Simulation summary

| Formula | Symmetry | Case | Method | Remark | Result |
|---|---|---|---|---|---|
| trigonal Cd$_{8}$SSe$_{7}$ | P3m1 | neutral cadmium vacancy defect (site 6 of 8), supercell size: 48 atoms | LDA | doubtful: the moment doesn't fit the electron count, so bands are partly filled on this k-mesh | cell spin magnetic moment 0.821 μ_B; maximum site-projected spin moment 0.139 μ_B |
| hexagonal Zn-Al compound Zn$_{7}$Al | P$\bar{6}$m2 | mercury substitutional on zinc (site 3 of 3), 1 of 21 replaced | HISS | - | electronic density of states near the Fermi level (within about 0.4 eV) 0.171 states/eV per atom |
| hexagonal strontium silver phosphide SrAgP | P6$_{3}$/mmc | (11$\bar{2}$0) face, 4.4 Å thick | r2SCAN | - | CBM depth below vacuum 2.78 eV |
| monoclinic Ti-Rh-Ni compound Ti$_{6}$RhNi$_{5}$ | C2/m | - | r2SCAN | - | calculated bandgap energy 0.00 eV |
| Fe4Pt3Ni | C2/m | - | r2SCAN | - | ΔE$_{f}$ -0.29 eV per atom |
| orthorhombic iridium nickel silicide IrNi$_{3}$Si$_{2}$ | Pmc2$_{1}$ | iron substitutional on nickel (next to 8 Ni and 5 Si), 1 of 12 replaced | PBEsol | - | ΔE$_{sub}$ 0.55 eV |
| Al11InSb12 | Cm | - | PBEsol | - | electronic density of states near the Fermi level (within about 0.4 eV) 0.315 states/eV per atom; mixing energy relative to InSb and AlSb in the Cmcm structure 9.489 meV atom⁻¹ |
| tetragonal Sc-Ni-Al compound Sc$_{2}$NiAl$_{8}$ | P4/mmm | titanium substitutional on scandium, 1 of 8 replaced | r2SCAN | - | electronic density of states near the Fermi level (within about 0.4 eV) 0.312 states/eV per atom |
| orthorhombic V-Mo-Fe compound V$_{2}$MoFe | Pmma | - | PET-OMat-S (machine-learned potential) | - | VRH shear modulus G 81.28 GPa; aggregate Young's modulus Y (VRH) 215.3 GPa; frequency of the highest optical mode at Γ in the computed cell 304.8 1/cm; ν (Hill average) 0.324; longitudinal wave speed c$_{L}$ in a polycrystal 6.272 km/s; polycrystalline shear wave velocity 3.198 km/s |
| tetragonal barium magnesium silver silicide BaMg$_{2}$AgSi | I4mm | (100) face, 9.1 Å thick | r2SCAN | - | average nearest-neighbor distance 2.807 Å; film thickness (nucleus to nucleus) 6.839 Å; shortest interatomic distance 2.571 Å |
| hexagonal titanium palladium nitride Ti$_{2}$PdN | P6$_{3}$/mmc | - | PBEsol | - | elastic stiffness coefficient c$_{33}$ 385.2 GPa; elastic stiffness coefficient c$_{44}$ 53.36 GPa; ν (Hill average) 0.336; longitudinal wave speed c$_{L}$ in a polycrystal 6.494 km/s; polycrystalline shear wave velocity 3.225 km/s; Debye characteristic temperature from elastic data 465.7 K |
| SrNiSi2 | R3m | (11-20) surface, 7.8 Å film | r2SCAN | - | electronic density of states near the Fermi level (within about 0.2 eV) 0.492 states/eV per atom |
| tetragonal Ta-Nb-Ru compound Ta$_{2}$Nb$_{2}$Ru | I4/mmm | - | r2SCAN+SOC | doubtful: it includes the strain energy of another functional's geometry | ΔE$_{f}$ -0.26 eV per atom |
| monoclinic CsAsH | C2/m | (010) face, 8.5 Å thick | PBEsol | - | CBM depth below vacuum 2.48 eV |
| trigonal silver chromium titanium selenide Ag$_{2}$Cr$_{2}$TiSe$_{6}$ | P$\bar{3}$1m | (10$\bar{1}$0) face, 16.3 Å thick | HSE06 | doubtful: it includes the strain energy of another functional's geometry | specific surface energy 0.58 J/m² |
| monoclinic titanium tin platinum sulfide TiSn$_{2}$PtS$_{8}$ | P2/m | neutral sulfur vacancy defect (next to 2 Sn and 1 Ti), supercell size: 24 atoms | rVV10 | - | electronic density of states near the Fermi level (within about 0.4 eV) 0.205 states/eV per atom |